Computed values

Formula & Space group & System & Functional & Result \\
\hline
LiCdZnInTe₄ & I-4 & - & r2SCAN & modulus of rigidity 15 GPa; elastic modulus (E) 40 GPa \\
Sr5P3H & P63/mcm & - & r2SCAN+rVV10 & calculated E_gap 1.17 eV \\
Sc₂V₂C₃ & Cmmm & - & a learned potential, on a structure that the potential relaxed and DFT didn't & volume of the MLFF-optimized structure without DFT optimization 12.05 Å³ per atom; E_f (MLIP energy and geometry, not DFT-relaxed) -0.565 eV/atom; energy relative to competing phases from a machine-learning potential, on a geometry optimized with the potential but not with DFT 47 meV atom⁻¹ \\
MnInAlS₄ & I-4 & - & r2SCAN & minimum optical vibrational frequency 92 cm^-1 \\
HgP₂(100) & I4₁22 & - & r2SCAN+rVV10 & surface energy per unit area 0.81 J/m^2 \\
ZrSnSe₃ & R-3 & temperature: 300 & Boltzmann equation in PET-MAD, on a structure that the potential relaxed and DFT didn't & fractional contribution of the wave-like channel to κph at T = 300 K from the BTE using a machine-learning potential (MLP) 23.00 %; fractional four-phonon scattering rate Γ4/Γ_tot of heat-carrying phonons at 300 K from the Boltzmann transport equation (BTE) using an ML interatomic potential 11.0 %; Λ at κ_cum/κL = 0.5 (MLP-based phonon BTE, 300 K) 13.0 nm; phonon thermal conductivity along a at 300 K from the BTE with MLIP force constants 1.01 W/m·K; κL along b at 300 K (BTE, MLIP) 1.01 W/m·K; c-axis lattice thermal conductivity at 300 K from the Boltzmann transport equation with a machine-learned potential 0.93 W/m·K \\
InGa₂N₃ & Cc & - & r2SCAN+rVV10 & theoretical density 6.54 g/cc; decomposition energy (negative if stable) 28 meV atom⁻¹; atomisation energy per atom 4.35 eV/atom \\
In₃Ir₅S₁₂ & C2/c & - & r2SCAN+rVV10 & V/N 20.1 Å³ per atom \\
Ir₆Sn₅Bi & P-62m & - & r2SCAN & electrical resistivity at 300 K 12.9 μΩ cm \\
CaTiN2 & I-42d & (112) surface & r2SCAN & surface energy per unit area 1.77 J/m^2 \\
GaAsO₄ (gallium arsenate) & Cmmm & temperature: 300 & r2SCAN & phonon thermal conductivity κph in the direction where it is highest, from the Boltzmann equation with r2SCAN at 300 K 41.05 W/m·K; lattice contribution to the thermal conductivity at 300 K (directional average, single isotope per element, r2SCAN + BTE) 30.65 W/m·K; relative weight of four-phonon processes in the scattering of heat-conducting phonons at 300 K (r2SCAN Boltzmann transport) 8.7 %; cutoff MFP giving half of the total lattice thermal conductivity at 300 K by the BTE with the r2SCAN meta-GGA 49.9 nm; lattice thermal conductivity κa at 300 K from r2SCAN BTE calculations 13.09 W/m·K; lattice thermal conductivity along the b axis at 300 K (BTE, r2SCAN) 36.89 W/m·K \\
Na₂N & Immm & - & rev-vdW-DF2 & theoretical density 1.36 g/cc; decomposition energy (negative if stable) 71 meV atom⁻¹; DOS at the Fermi level 0.45 per eV per atom \\
La₆AgIn₃Te₁₄ & P3 & - & r2SCAN & bulk modulus 34 GPa \\
BiIn₂Te₄(301) & I4/m & - & r2SCAN+rVV10 & surface energy per unit area 0.30 J/m^2 \\
normal spinel magnesium orthostannate & - & - & r2SCAN & bulk modulus 158 GPa \\
BiInSe₂ & C2 & - & r2SCAN+rVV10 & calculated minimum vertical gap between the valence and conduction bands 0.67 eV \\